DFT results

Crystal & Symmetry & Theory & Result \\
\hline
C$_7$H$_{14}$INaO$_6$ & C222$_1$, No. 20 & r2SCAN+rVV10 & average Na Bader charge 0.89 e; average H Bader charge 0.20 e; average C Bader charge 0.57 e; average O Bader charge -1.17 e; average I Bader charge -0.66 e \\
YTiIr$_2$Ga & I$\bar{4}$m2, No. 119 & DFT (r2SCAN) & PDOS(E$_F$) of yttrium 4d orbitals per eV per atom of Y 0.56; PDOS(E$_F$) of titanium 3d orbitals per eV per atom of Ti 0.88; PDOS(E$_F$) of iridium 5d orbitals per eV per atom of Ir 0.33; PDOS(E$_F$) of gallium 4s orbitals per eV per atom of Ga 0.054; PDOS(E$_F$) of gallium 4p orbitals per eV per atom of Ga 0.46 \\
Ca$_2$Rh$_5$SnB$_2$ & P4/mbm, No. 127 & DFT (r2SCAN) & electronic density of states N(E$_F$) with SO coupling 0.24 per eV per atom \\
Co3FeN4 & I-42m & DFT (r2SCAN) & volume per atom 9.5 Å³ per atom \\
B$_6$N$_6$H$_{10}$ & C2/c, No. 15 & r2SCAN+rVV10 shifted to the HSE06 gap & index of refraction at 589 nm for light polarized 60° from the c-axis 1.52; RI at 589 nm (vibration direction 26° from a) 1.73; refractive index for 589 nm light polarised parallel to the b-axis 1.76 \\
FeVSbO$_6$ & P4$_2$nm, No. 102 & r2SCAN+U shifted to the HSE06 gap & refractive index for 589 nm light polarised normal to the c axis 2.33; refractive index at 589 nm for light polarized along c 2.43 \\
Pd14CuSn & Amm2 & DFT (r2SCAN) & 5p-projected electron count per Sn site in the occupied bands 2.5; normalized first moment of the occupied Sn 5p projected density of states about E$_F$ -4.35 eV \\
PmHoO$_2$Te & P2$_1$/m, No. 11 & DFT (r2SCAN) & electron effective mass at 6° from [10$\bar{1}$] 0.44 m_0; electron effective mass along b 0.67 m_0; electron effective mass at 14° from [101] 0.96 m_0 \\
NiTi(PO$_4$)$_2$ & R3, No. 146 & r2SCAN+U & volume per atom 11.9 Å³ per atom \\
beta-Ni3Sb & Fm-3m & DFT (r2SCAN) & reflectivity at 450 nm 39 %; reflectivity at 550 nm 36 %; reflectivity at 633 nm 45 %; reflectivity at 650 nm 48 % \\
Cs$_6$H$_4$S & Cmcm, No. 63 & r2SCAN+rVV10 & heat of formation -0.54 eV atom⁻¹ \\
NaLa$_3$SiS$_7$ & P6$_3$, No. 173 & DFT (r2SCAN) & average Na Bader charge 0.82 e; average La Bader charge 1.96 e; average Si Bader charge 2.71 e; average S Bader charge -1.34 e \\